{"formula": "Ta2CuCo3Ni2", "sg": "Cmmm", "xc": "MACE-MPA-0 (machine-learned potential)", "wavenumber of the lowest-lying optical phonon at the Brillouin zone centre (negative if imaginary) [cm⁻¹]": 111.2}
{"formula": "CdZn4Se4Te", "sg": "R3m", "xc": "Stillinger-Weber (force field)", "wavenumber of the lowest-lying optical phonon at the Brillouin zone centre (negative if imaginary) [cm⁻¹]": 36.94}
{"formula": "C30H32N2O2", "sg": "P-1", "xc": "HSE06+D3(BJ)", "remark": "doubtful: the cell isn't fully relaxed", "wavenumber of the lowest-lying optical phonon at the Brillouin zone centre (negative if imaginary) [cm⁻¹]": 38.93}
{"formula": "C16H30Si2", "sg": "P-1", "case": "at p = 0.5 GPa", "xc": "rVV10", "wavenumber of the lowest-lying optical phonon at the Brillouin zone centre (negative if imaginary) [cm⁻¹]": 53.79}
{"formula": "Pt3Ag5", "sg": "P4/mmm", "xc": "EAM (force field)", "wavenumber of the lowest-lying optical phonon at the Brillouin zone centre (negative if imaginary) [cm⁻¹]": 34.55}
{"formula": "VPd3", "sg": "P6_3/mmc", "xc": "DFT (LDA)", "wavenumber of the lowest-lying optical phonon at the Brillouin zone centre (negative if imaginary) [cm⁻¹]": 68.64}
{"formula": "YTi2BiO6", "sg": "I4mm", "xc": "PET-OMat-S (machine-learned potential)", "wavenumber of the lowest-lying optical phonon at the Brillouin zone centre (negative if imaginary) [cm⁻¹]": 19.97}
{"formula": "LiAu2", "sg": "Fd-3m", "case": "constrained to the LiPt2 lattice", "xc": "SevenNet-0 (machine-learned potential)", "wavenumber of the lowest-lying optical phonon at the Brillouin zone centre (negative if imaginary) [cm⁻¹]": -45.59}